Ti$_{4}$TaMo$_{3}$Al$_{2}$ in #99 / AM05 / density of states within about 0.2 eV of the Fermi level: 0.814 states/eV per atom
HfMoGe4 in C2/m, on the lattice of NbMoGe4 / r²SCAN / density of states within about 0.2 eV of the Fermi level: 0.286 states/eV per atom
ScPtNiGa in #187 / TM / density of states within about 0.2 eV of the Fermi level: 0.669 states/eV per atom
Mg$_{4}$PtZnGe$_{2}$ in #187 / GGA-PBEsol / density of states within about 0.2 eV of the Fermi level: 0.394 states/eV per atom
Y4GaSi3 in Cm / MS1 / density of states within about 0.2 eV of the Fermi level: 0.558 states/eV per atom
TiZr$_{2}$Al in #139 / r²SCAN+SOC / density of states within about 0.2 eV of the Fermi level: 0.894 states/eV per atom / mean Fermi velocity: 3.086 10⁵ m/s
Ta$_{3}$CrMo$_{2}$ in #123 / DFT-LDA / density of states within about 0.2 eV of the Fermi level: 0.706 states/eV per atom
ScTi$_{2}$Si$_{2}$ in #127 / HSE12s / density of states within about 0.2 eV of the Fermi level: 0.789 states/eV per atom
scandium digermanide in #63, biaxial ε$_{∥}$ = -1%, (001) plane / LDA (VWN) / density of states within about 0.2 eV of the Fermi level: 0.403 states/eV per atom
Ti$_{2}$W$_{3}$ in #166 / SG4 / density of states within about 0.2 eV of the Fermi level: 1.123 states/eV per atom
In$_{2}$SbAlAs$_{4}$ in #160 / rev-vdW-DF2 / density of states within about 0.2 eV of the Fermi level: 0.148 states/eV per atom
Hf$_{3}$Ti$_{2}$In in #65 / r²SCAN / density of states within about 0.2 eV of the Fermi level: 1.110 states/eV per atom
PdRuF$_{6}$ in #148 / r²SCAN (remark: doubtful: two programs disagree under PBEsol) / density of states within about 0.2 eV of the Fermi level: 0.554 states/eV per atom
Cu$_{2}$SiSe$_{3}$ in #44, in the unit cell of Cu$_{2}$SiS$_{3}$ / GGA-PBEsol / density of states within about 0.2 eV of the Fermi level: 0.057 states/eV per atom
Y$_{3}$AsTe$_{2}$ in #164, biaxial ε$_{∥}$ = +1.5%, (0001) plane / r²SCAN+SOC / density of states within about 0.2 eV of the Fermi level: 0.444 states/eV per atom / energy relative to the unstrained cell: 3.953 meV/atom / mean in-plane stress, positive in tension: 1.473 GPa
Ta$_{4}$NbVC$_{3}$ in #156 / DFT-LDA (remark: doubtful: the k-mesh, or the interpolation on it, may be too coarse) / density of states within about 0.2 eV of the Fermi level: 0.312 states/eV per atom